Computed values

| Crystal | Symmetry | Case | Functional | Remark | Result |
|---|---|---|---|---|---|
| Mn₂SiW | Fm3̄m | tungsten-site niobium (Nb_{W}), site fraction 1/8 | HSE06 | - | energy of substitution -0.20 eV |
| S₂Sc₃Se₂ | C2/m | (001) surface, film thickness 12.8 Å | PET-OMAD-S (machine-learned potential) | - | specific surface energy 0.49 J m-2 |
| NaH3PNO3 | P63 | Cd substituting for Na, 1 in 6 | r²SCAN | - | net spin magnetic moment per cell 1 μB; largest on-site spin moment 0.355 μB |
| Mg2PdAl | P63/mmc | - | r2SCAN+SOC | - | computed VBM–CBM gap 0.00 eV |
| Ag₃AuBa₈ | R3̄m | neutral barium vacancy (V_{Ba}) (next to 2 Ag and 1 Au), 24 atoms per supercell | HSE06 | - | density of states within about 0.4 eV of the Fermi energy 0.859 states/eV per atom |
| Ca₅MgTe₆ | C2/m | - | r²SCAN | doubtful | average electron effective mass 0.38 mₑ |
| Nb₄S₁₁Se | Pm | - | vdW-DF-C09 | - | computed VBM–CBM gap 0.00 eV |
| eta-carbide-type Cu₂OTi₄ | - | copper-site tantalum (Ta_{Cu}), site fraction 1/8 | r²SCAN | - | lattice parameter along the a axis 11.47 Å; avg. dopant–NN distance (12 neighbors) 2.741 Å; lattice volume change on a per-atom basis 2.017 % |